First-principles data

r²SCAN predicts that BaScAsH2 (space group Cmcm) has an occupation n_5p per Ba atom of 6.0, an occupied Ba 5p band centre relative to the VBM of -13.39 eV, an occupation n_3d per Sc atom of 1.7, an occupied Sc 3d band centre relative to the VBM of -2.52 eV, an occupation n_4s per As atom of 1.7 and an occupied As 4s band centre relative to the VBM of -10.26 eV. r2SCAN+rVV10 gives C<sub>18</sub>H<sub>20</sub>N<sub>4</sub>O<sub>8</sub> (space group P-1) a theoretical direct gap E<sub>g</sub>^dir of 2.05 eV. HSE predicts that Rb<sub>3</sub>Dy<sub>2</sub>ErS<sub>6</sub> (space group C2/m) (remark: 4f levels left out) has a theoretical energy gap of 3.2 eV. r2SCAN+U predicts that Cs<sub>4</sub>UGe<sub>8</sub>O<sub>20</sub> (space group P2<sub>1</sub>/c) has an absolute value of the spin moment μ<sub>S</sub> at the U site (SOC included) of 1.56 μB and a total spin magnetic moment with spin-orbit coupling of 1.90 μB per formula unit.